Simulation summary

tetragonal Zn2SeS (P-4m2) (superlattice with 1/1 periodicity) was studied in TM, where its calculated band gap equals 1.71 eV.